Simulation summary

Calculations on the (100) surface plane of monoclinic Te$_2$Se (space group C2) (t$_{film}$ = 7.2 Å) with LDA+SOC (remark: doubtful: it includes the strain energy of another functional's geometry) yield a surface energy of 0.30 J/m2.
Calculations on orthorhombic arsenic mononitride (space group Cmc2$_1$) with DFT-LDA yield a theoretical band gap of 1.19 eV.